Calculations on a surface Mo atom (bonded to 10 Mo, and to N and Ta of the adsorbate; 0.2 Å above the adsorbate-free surface's top heavy atom) beside reacted Ta(NMe2)5 (split into C8H24N4Ta (on Mo) and C2H6N (on Mo)) on bare Mo(110) surface (surface coverage 0.89 nm⁻²) with r2SCAN+rVV10 (remark: other products may be lower) yield a min. Mo-Mo bond distance of 2.61 Å, a maximum bond distance r_max(Mo–Mo) of 3.26 Å, a distance from surface Mo to the bonded N atom of the adsorbate of 2.25 Å and a distance from surface Mo to the bonded Ta atom of the adsorbate of 3.50 Å.